Computed values

With r²SCAN, we obtain for the (110) tetragonal MoGeO₄ surface (I4₁md) (4.5 Å thick film) an ionization potential of 7.17 eV. Calculations on Sb substituting for Nb in C15 NbCr2 (Fd-3m) (1 in 8) with MS1 yield a DOS near EF (about ±0.4 eV) of 0.862 states/eV per atom. With r²SCAN, we obtain for the (010) orthorhombic Au₂Ag₃ surface (Immm) (6.1 Å thick film) a work function Φ of 4.54 eV. Calculations on Pt_{Sn} in rhombohedral NiSnF₆ (R3̄) (1 in every 4 substituted) with WC yield a net spin magnetic moment per cell of 8 μB and a maximum atom-resolved spin moment of 1.686 μB.